Simulation summary

transition-state theory on rev-vdW-DF2//r2SCAN+rVV10 predicts that the reaction C7H5O2* → C7H5O* + O* at a full inhibitor layer of benzoic acid (bound by PhCOOH → C7H5O2* + ½ H2; 5.4 per nm²) on clean (111) facet of Cu (1.48 nm² of surface per supercell) (remark: r2SCAN+rVV10 missed its lab check on layers' densities and losses; faster ways of decomposing weren't searched; other bonds change too; the product can fall back, so it assumes a further step that takes 1 s; the products may lie far above their lowest places; with estimated vibrations) has a log10 of the net turnover frequency in s⁻¹ at 150 °C, neglecting competing reactions of -24.1, a log10 of the net turnover frequency in s⁻¹ at 250 °C, neglecting competing reactions of -19.5, a log10 of the net turnover frequency in s⁻¹ at 350 °C, neglecting competing reactions of -16.4 and a log10 of the net turnover frequency in s⁻¹ at 450 °C, neglecting competing reactions of -14.2.

transition-state theory on ωB97M-V//r2SCAN+rVV10 predicts that the reaction O-H* + InCp → O-In* + CpH (InCp = (cyclopentadienyl)indium) on a-HfO₂ slab with 6.7 surface OH per nm² (1.19 nm² periodic slab, gas held at 10 Pa) (remark: r2SCAN+rVV10 missed its lab check on sticking probabilities; one patch of a glass that a learned potential made) has a log10 of the net turnover frequency in s⁻¹ at 150 °C, neglecting competing reactions of -1.3, a log10 of the net turnover frequency in s⁻¹ at 250 °C, neglecting competing reactions of -1.0, a log10 of the net turnover frequency in s⁻¹ at 350 °C, neglecting competing reactions of -0.8 and a log10 of the net turnover frequency in s⁻¹ at 450 °C, neglecting competing reactions of -0.7.

transition-state theory on rev-vdW-DF2//r2SCAN+rVV10 gives the reaction Ir(MeCp)(chd) → Ir(chd)* + MeCp* (Ir(MeCp)(chd) = (1,3-cyclohexadiene)(methylcyclopentadienyl)iridium) on bare Ru(0001) (1.01 nm² cell, gas at 10 Pa) (remark: this method missed its lab check on sticking probabilities; a higher saddle may lie on the way; crowded by its periodic images; the adsorbed molecule has a nearly broken bond) a log10 of the net turnover frequency in s⁻¹ at 150 °C, neglecting competing reactions of 4.1, a log10 of the net turnover frequency in s⁻¹ at 250 °C, neglecting competing reactions of 4.1, a log10 of the net turnover frequency in s⁻¹ at 350 °C, neglecting competing reactions of 4.0 and a log10 of the net turnover frequency in s⁻¹ at 450 °C, neglecting competing reactions of 4.0.

transition-state theory on r2SCAN+rVV10 predicts that the reaction Ru(EtCp)2 → C14H17Ru* + H* (by C-H scission; Ru(EtCp)2 = bis(ethylcyclopentadienyl)ruthenium) at a full inhibitor layer of acetic acid (bound by AcOH + OH* → C2H3O2* + H2O; 4.1 per nm²) on amorphous MoO3 with 4.1 OH per nm² (a model of molybdenum's native oxide) (1.46 nm² cell, gas at 10 Pa) (remark: not checked against measurements; a structure isn't fully relaxed; its electronic state is in doubt; one patch of a glass that a learned potential made; other bonds change too; the product can fall back, so it assumes a further step that takes 1 s; the reference layer relaxed to a lower form; with estimated vibrations) has a log10 of the net turnover frequency in s⁻¹ at 150 °C, neglecting competing reactions of -8.5.

transition-state theory on rev-vdW-DF2//r2SCAN+rVV10 gives the reaction Hf(NMe2)4 → C8H23HfN4* + H* (by C-H scission; Hf(NMe2)4 = tetrakis(dimethylamido)hafnium) at a full inhibitor layer of (3-aminopropyl)triethoxysilane (bound by APTES → SiC7H18NO2* + C2H5O*; 1.3 per nm²), less one molecule per cell, on clean (110) facet of W (1.48 nm² periodic slab, gas held at 10 Pa) (remark: not checked against measurements; an unconfirmed saddle; with estimated vibrations) a log10 of the net turnover frequency in s⁻¹ at 150 °C, neglecting competing reactions of 4.1, a log10 of the net turnover frequency in s⁻¹ at 250 °C, neglecting competing reactions of 4.1 and a log10 of the net turnover frequency in s⁻¹ at 350 °C, neglecting competing reactions of 4.0.

transition-state theory on r2SCAN+rVV10 gives the reaction ZnEt2 → ZnEt* + Et* (ZnEt2 = diethylzinc) at a full inhibitor layer of butanethiol (bound by BuSH → C4H9S* + ½ H2; 5.9 per nm²), less one molecule per cell, on bare Mo(110) (1.54 nm² cell, gas at 10 Pa) (remark: not checked against measurements; from a constrained structure, not a true saddle; the product can fall back, so it assumes a further step that takes 1 s; the top may be a constrained point on the way into the layer; with estimated vibrations) a log10 of the net turnover frequency in s⁻¹ at 150 °C, neglecting competing reactions of 1.0, a log10 of the net turnover frequency in s⁻¹ at 250 °C, neglecting competing reactions of 0.8 and a log10 of the net turnover frequency in s⁻¹ at 350 °C, neglecting competing reactions of -0.5.

transition-state theory on optB88-vdW//r2SCAN+rVV10 gives the reaction HfCl4 → HfCl3* + Cl* at a full inhibitor layer of pyridine (bound by pyridine → C5H4N* + ½ H2; 4.5 per nm²) on TiN (100), bare (1.78 nm² periodic slab, gas held at 10 Pa) (remark: not checked against measurements; from a constrained structure, not a true saddle; other bonds change too; the inhibitors move aside, over an unknown barrier; the product can fall back, so it assumes a further step that takes 1 s; the top may be a constrained point on the way into the layer; the top may be too high; with estimated vibrations) a log10 of the net turnover frequency in s⁻¹ at 150 °C, neglecting competing reactions of -18.0.

transition-state theory on HSE06-D3(BJ)//r2SCAN+rVV10 predicts that the reaction Ru(dmbd)(CO)2* + H2 → RuH(CO)2(dmbd·H)* (and then RuC8H12O2 leaves to the gas) on Si(100)-(2×1), with one H on each dimer atom, carrying the product of Ru(dmbd)(CO)3 → Ru(dmbd)(CO)2* + CO (1.18 nm² periodic slab, gas held at 10 Pa) (remark: not checked against measurements; an approximate top, which may be no true saddle; an upper limit) has a log10 of the net turnover frequency in s⁻¹ at 150 °C, neglecting competing reactions of -11.9, a log10 of the net turnover frequency in s⁻¹ at 250 °C, neglecting competing reactions of -8.7, a log10 of the net turnover frequency in s⁻¹ at 350 °C, neglecting competing reactions of -6.4 and a log10 of the net turnover frequency in s⁻¹ at 450 °C, neglecting competing reactions of -4.8.

transition-state theory on r2SCAN+rVV10 predicts that the reaction [C6H6N]* + HfCl4 → Cl* + [C6H6N]HfCl3 at a full inhibitor layer of aniline (bound by aniline → C6H6N* + H*; 2.7 per nm²), less one molecule per cell, on bare amorphous Al₂O₃ substrate (1.11 nm² periodic slab, gas held at 10 Pa) (remark: not checked against measurements; from a constrained structure, not a true saddle; one patch of a glass that a learned potential made; the products lie above the transition state; with estimated vibrations) has a log10 of the net turnover frequency in s⁻¹ at 150 °C, neglecting competing reactions of -6.8, a log10 of the net turnover frequency in s⁻¹ at 250 °C, neglecting competing reactions of -3.0 and a log10 of the net turnover frequency in s⁻¹ at 350 °C, neglecting competing reactions of -0.6.

transition-state theory on ωB97M-V//r2SCAN+rVV10 gives the reaction Cl* + HfCp(NMe2)3 → NMe2* + Hf(C5H5)Cl(NMe2)2 (HfCp(NMe2)3 = (cyclopentadienyl)tris(dimethylamido)hafnium) on α-cristobalite SiO₂(101) slab terminated with chlorine at 4.9 atoms/nm² (1.63 nm² periodic slab, gas held at 10 Pa) (remark: r2SCAN+rVV10 missed its lab check on sticking probabilities; a lower path may exist) a log10 of the net turnover frequency in s⁻¹ at 150 °C, neglecting competing reactions of -6.3, a log10 of the net turnover frequency in s⁻¹ at 250 °C, neglecting competing reactions of -5.8, a log10 of the net turnover frequency in s⁻¹ at 350 °C, neglecting competing reactions of -5.5 and a log10 of the net turnover frequency in s⁻¹ at 450 °C, neglecting competing reactions of -5.3.

transition-state theory on optB88-vdW//r2SCAN+rVV10 gives the reaction Si-H* + MoF6 → Si-F* + MoHF5 on β-Si₃N₄(0001) with a mixed termination of Si-H at 6.0 nm⁻² and NH at 6.0 nm⁻² (1.50 nm² periodic slab, gas held at 10 Pa) (remark: r2SCAN+rVV10 missed its lab check on sticking probabilities; includes a rearrangement of the surface; the adsorbed molecule has a nearly broken bond) a log10 of the net turnover frequency in s⁻¹ at 150 °C, neglecting competing reactions of -8.3, a log10 of the net turnover frequency in s⁻¹ at 250 °C, neglecting competing reactions of -4.7, a log10 of the net turnover frequency in s⁻¹ at 350 °C, neglecting competing reactions of -3.5 and a log10 of the net turnover frequency in s⁻¹ at 450 °C, neglecting competing reactions of -3.0.

transition-state theory on r2SCAN+rVV10 gives the reaction MoCl5 → MoCl4* + Cl* at a full inhibitor layer of butylphosphonic acid (bound by BuPO3H2 → PC4H10O3* + H*; 2.8 per nm²) on Co native oxide surface model: wurtzite CoO(0001), 5.7 OH/nm², all bridging (1.40 nm² periodic slab, gas held at 10 Pa) (remark: not checked against measurements; a product has no bond to the surface, and might desorb; from a constrained structure, not a true saddle; other bonds change too; the product can fall back, so it assumes a further step that takes 1 s; with estimated vibrations) a log10 of the net turnover frequency in s⁻¹ at 250 °C, neglecting competing reactions of 1.1, a log10 of the net turnover frequency in s⁻¹ at 400 °C, neglecting competing reactions of 0.9 and a log10 of the net turnover frequency in s⁻¹ at 550 °C, neglecting competing reactions of -0.9.

transition-state theory on rev-vdW-DF2//r2SCAN+rVV10 gives the reaction Hf(NMe2)4 → C8H23HfN4* + H* (by C-H scission; Hf(NMe2)4 = tetrakis(dimethylamido)hafnium) at a full inhibitor layer of butanethiol (bound by BuSH → C4H9S* + ½ H2; 7.0 per nm²), less one molecule per cell, on bare Rh(111) (0.99 nm² cell, gas at 10 Pa) (remark: not checked against measurements; a surface atom is drawn up, over an unknown barrier; from a constrained structure, not a true saddle; its electronic state is in doubt; r2SCAN+rVV10's magnetism here may be an artefact; the final products' energy is unknown; the reference layer relaxed to a lower form; with estimated vibrations) a log10 of the net turnover frequency in s⁻¹ at 150 °C, neglecting competing reactions of -51.5, a log10 of the net turnover frequency in s⁻¹ at 250 °C, neglecting competing reactions of -43.0 and a log10 of the net turnover frequency in s⁻¹ at 350 °C, neglecting competing reactions of -37.1.